Computed values

compound & case & theory & remark & Bader charge of the molecule [e] & longest bond length in the molecule [Å] & largest displacement of an atom of the glass [Å] & strain energy of the glass [eV] \\
\hline
non-crystalline Y$_{2}$Si$_{2}$O$_{7}$ & one H2O molecule, at rest in the deepest energy well of a single cell, centered 2.19 Å from the closest atom of the undisturbed matrix, with a closest contact of 1.23 Å between H and O & r²SCAN+rVV10 & a learned potential made the glass; for the intact gas, which may also react with the glass & -0.03 & 1.146 & 0.43 & 0.89 \\